{"compound": "single uncharged zinc atom in free space", "system": "lowest-lying state identified in unrestricted calculations", "method": "scalar-relativistic r2SCAN", "net number of unpaired spins": 0.00, "highest occupied orbital energy [eV]": -6.22}
{"compound": "isolated neutral Ni–Hg atom pair", "system": "lowest electronic state found, unrestricted calculation", "method": "scalar-relativistic CCSD(T)", "remark": "unlike r2SCAN's", "net number of unpaired spins (0.9 Å apart)": 0.00}
{"compound": "isolated system of two neutral tin atoms", "system": "lowest electronic state found, unrestricted calculation", "method": "scalar-relativistic r2SCAN", "net number of unpaired spins (0.8 Å apart)": 2, "net number of unpaired spins (1 Å apart)": 0.00, "net number of unpaired spins (1.1 Å apart)": 0.00, "net number of unpaired spins (1.2 Å apart)": 0.00, "net number of unpaired spins (1.3 Å apart)": 0.00, "net number of unpaired spins (1.4 Å apart)": 0.00}
{"compound": "an isolated pair of neutral Y and Bi atoms", "system": "lowest electronic state found, spin-unrestricted", "method": "scalar-relativistic MP2", "remark": "unlike r2SCAN's", "net number of unpaired spins (1.5 Å apart)": 0.00, "net number of unpaired spins (1.6 Å apart)": 0.00}
{"compound": "isolated neutral Zn–I atom pair", "system": "lowest electronic state found, unrestricted calculation", "method": "scalar-relativistic Hartree-Fock", "remark": "unlike r2SCAN's", "net number of unpaired spins (0.4 Å apart)": 3}
{"compound": "isolated neutral Zr–Bi atom pair", "system": "lowest electronic state found, unrestricted calculation", "method": "scalar-relativistic r2SCAN", "net number of unpaired spins (1.5 Å apart)": 3, "net number of unpaired spins (1.6 Å apart)": 3, "net number of unpaired spins (1.8 Å apart)": 3, "net number of unpaired spins (2 Å apart)": 3, "net number of unpaired spins (2.2 Å apart)": 1, "net number of unpaired spins (2.4 Å apart)": 1}
{"compound": "isolated neutral Rb–Sb atom pair", "system": "lowest electronic state found, unrestricted calculation", "method": "scalar-relativistic r2SCAN", "net number of unpaired spins (2.2 Å apart)": 0.00, "net number of unpaired spins (2.4 Å apart)": 2, "net number of unpaired spins (2.6 Å apart)": 2, "net number of unpaired spins (2.8 Å apart)": 2, "net number of unpaired spins (3 Å apart)": 2}
{"compound": "isolated neutral S–Rh atom pair", "system": "lowest electronic state found, unrestricted calculation", "method": "scalar-relativistic ωB97M-V", "remark": "unlike r2SCAN's", "net number of unpaired spins (0.9 Å apart)": 1}
{"compound": "isolated neutral Ca–Cd atom pair", "system": "lowest electronic state found, unrestricted calculation", "method": "scalar-relativistic r2SCAN", "net number of unpaired spins (1.2 Å apart)": 2, "net number of unpaired spins (1.3 Å apart)": 2, "net number of unpaired spins (1.4 Å apart)": 2, "net number of unpaired spins (1.5 Å apart)": 2, "net number of unpaired spins (1.6 Å apart)": 2, "net number of unpaired spins (1.8 Å apart)": 2}
{"compound": "an isolated pair of neutral Ne and Nb atoms", "system": "lowest electronic state found, spin-unrestricted", "method": "scalar-relativistic CCSD(T)", "remark": "unlike r2SCAN's", "net number of unpaired spins (1.4 Å apart)": 3, "net number of unpaired spins (1.5 Å apart)": 3, "net number of unpaired spins (1.6 Å apart)": 3}
{"compound": "isolated neutral Mn–Ir atom pair", "system": "lowest electronic state found, unrestricted calculation", "method": "scalar-relativistic LDA", "remark": "unlike r2SCAN's", "net number of unpaired spins (1.1 Å apart)": 2, "net number of unpaired spins (2 Å apart)": 4}
{"compound": "isolated neutral He–B atom pair", "system": "lowest electronic state found, unrestricted calculation", "method": "scalar-relativistic r2SCAN", "net number of unpaired spins (1.2 Å apart)": 1, "net number of unpaired spins (1.3 Å apart)": 1, "net number of unpaired spins (1.4 Å apart)": 1, "net number of unpaired spins (1.5 Å apart)": 1, "net number of unpaired spins (1.6 Å apart)": 1, "net number of unpaired spins (1.8 Å apart)": 1}
{"compound": "an isolated pair of neutral Mn and Tc atoms", "system": "lowest electronic state found, spin-unrestricted", "method": "scalar-relativistic MP2", "remark": "unlike r2SCAN's", "net number of unpaired spins (0.5 Å apart)": 0.00, "net number of unpaired spins (1.2 Å apart)": 0.00}
{"compound": "isolated neutral Ga–Mo atom pair", "system": "lowest electronic state found, unrestricted calculation", "method": "scalar-relativistic r2SCAN", "net number of unpaired spins (0.3 Å apart)": 1, "net number of unpaired spins (0.35 Å apart)": 1, "net number of unpaired spins (0.4 Å apart)": 1, "net number of unpaired spins (0.45 Å apart)": 1, "net number of unpaired spins (0.5 Å apart)": 1, "net number of unpaired spins (0.6 Å apart)": 1}
{"compound": "isolated neutral H–Ta atom pair", "system": "lowest electronic state found, unrestricted calculation", "method": "scalar-relativistic LDA", "remark": "unlike r2SCAN's", "net number of unpaired spins (1.3 Å apart)": 2, "net number of unpaired spins (1.4 Å apart)": 2}
{"compound": "isolated neutral Al–Sr atom pair", "system": "lowest electronic state found, unrestricted calculation", "method": "scalar-relativistic Hartree-Fock", "remark": "unlike r2SCAN's", "net number of unpaired spins (0.25 Å apart)": 3, "net number of unpaired spins (0.6 Å apart)": 5, "net number of unpaired spins (0.7 Å apart)": 5, "net number of unpaired spins (0.8 Å apart)": 5, "net number of unpaired spins (0.9 Å apart)": 5, "net number of unpaired spins (1.2 Å apart)": 3}
{"compound": "isolated neutral B–Rb atom pair", "system": "lowest electronic state found, unrestricted calculation", "method": "scalar-relativistic MP2", "remark": "unlike r2SCAN's", "net number of unpaired spins (0.125 Å apart)": 2, "net number of unpaired spins (0.15 Å apart)": 2, "net number of unpaired spins (0.2 Å apart)": 0.00, "net number of unpaired spins (0.25 Å apart)": 0.00, "net number of unpaired spins (0.3 Å apart)": 0.00}
{"compound": "isolated neutral Cs–Ta atom pair", "system": "lowest electronic state found, unrestricted calculation", "method": "scalar-relativistic MP2", "remark": "less sure, as one determinant describes the pair poorly; unlike r2SCAN's", "net number of unpaired spins (2.2 Å apart)": 4}
{"compound": "isolated neutral F–Ge atom pair", "system": "lowest electronic state found, unrestricted calculation", "method": "scalar-relativistic ωB97M-V", "remark": "unlike r2SCAN's", "net number of unpaired spins (0.15 Å apart)": 1}
{"compound": "isolated neutral Ba–Bi atom pair", "system": "lowest electronic state found, unrestricted calculation", "method": "scalar-relativistic r2SCAN", "net number of unpaired spins (2.8 Å apart)": 1}
{"compound": "an isolated pair of neutral Rh and Pd atoms", "system": "lowest electronic state found, spin-unrestricted", "method": "scalar-relativistic MP2", "remark": "less sure, as one determinant describes the pair poorly; unlike r2SCAN's", "net number of unpaired spins (0.5 Å apart)": 3}
{"compound": "isolated neutral Cr–Mn atom pair", "system": "lowest electronic state found, unrestricted calculation", "method": "scalar-relativistic r2SCAN", "remark": "spin-contaminated, so the true ground state's may differ", "net number of unpaired spins (0.2 Å apart)": 3, "net number of unpaired spins (1.4 Å apart)": 1, "net number of unpaired spins (1.5 Å apart)": 1, "net number of unpaired spins (1.6 Å apart)": 1, "net number of unpaired spins (1.8 Å apart)": 1, "net number of unpaired spins (2 Å apart)": 1}
{"compound": "isolated neutral Cl–I atom pair", "system": "lowest electronic state found, unrestricted calculation", "method": "scalar-relativistic LDA", "remark": "unlike r2SCAN's", "net number of unpaired spins (0.6 Å apart)": 2, "net number of unpaired spins (0.9 Å apart)": 0.00}
{"compound": "an isolated pair of neutral Ga and Tc atoms", "system": "lowest electronic state found, spin-unrestricted", "method": "scalar-relativistic r2SCAN", "net number of unpaired spins (0.3 Å apart)": 2, "net number of unpaired spins (0.35 Å apart)": 0.00, "net number of unpaired spins (0.4 Å apart)": 2, "net number of unpaired spins (0.45 Å apart)": 2, "net number of unpaired spins (0.5 Å apart)": 0.00, "net number of unpaired spins (0.6 Å apart)": 0.00}
{"compound": "an isolated pair of neutral H and La atoms", "system": "lowest electronic state found, spin-unrestricted", "method": "scalar-relativistic r2SCAN", "net number of unpaired spins (0.15 Å apart)": 0.00, "net number of unpaired spins (0.2 Å apart)": 0.00, "net number of unpaired spins (0.25 Å apart)": 0.00, "net number of unpaired spins (0.3 Å apart)": 0.00, "net number of unpaired spins (0.35 Å apart)": 0.00, "net number of unpaired spins (0.4 Å apart)": 0.00}
{"compound": "isolated neutral Nb–Xe atom pair", "system": "lowest electronic state found, unrestricted calculation", "method": "scalar-relativistic MP2", "remark": "unlike r2SCAN's", "net number of unpaired spins (1.3 Å apart)": 1, "net number of unpaired spins (1.4 Å apart)": 1, "net number of unpaired spins (1.5 Å apart)": 3, "net number of unpaired spins (1.6 Å apart)": 3}
{"compound": "isolated neutral Li–Kr atom pair", "system": "lowest electronic state found, unrestricted calculation", "method": "scalar-relativistic r2SCAN", "net number of unpaired spins (2.4 Å apart)": 1, "net number of unpaired spins (2.6 Å apart)": 1, "net number of unpaired spins (2.8 Å apart)": 1, "net number of unpaired spins (3 Å apart)": 1, "net number of unpaired spins (3.25 Å apart)": 1}
{"compound": "isolated neutral Al–La atom pair", "system": "lowest electronic state found, unrestricted calculation", "method": "scalar-relativistic r2SCAN", "net number of unpaired spins (2.2 Å apart)": 0.00, "net number of unpaired spins (2.4 Å apart)": 4}
{"compound": "isolated neutral N–V atom pair", "system": "lowest electronic state found, unrestricted calculation", "method": "scalar-relativistic CCSD(T)", "remark": "unlike r2SCAN's", "net number of unpaired spins (0.45 Å apart)": 0.00}
{"compound": "an isolated pair of neutral F and Cd atoms", "system": "lowest electronic state found, spin-unrestricted", "method": "scalar-relativistic Hartree-Fock", "remark": "unlike r2SCAN's", "net number of unpaired spins (0.2 Å apart)": 3, "net number of unpaired spins (0.35 Å apart)": 3}
{"compound": "isolated neutral K–W atom pair", "system": "lowest electronic state found, unrestricted calculation", "method": "scalar-relativistic LDA", "remark": "unlike r2SCAN's", "net number of unpaired spins (1.8 Å apart)": 3}
{"compound": "isolated neutral Mg–Ar atom pair", "system": "lowest electronic state found, unrestricted calculation", "method": "scalar-relativistic Hartree-Fock", "remark": "unlike r2SCAN's", "net number of unpaired spins (0.4 Å apart)": 2}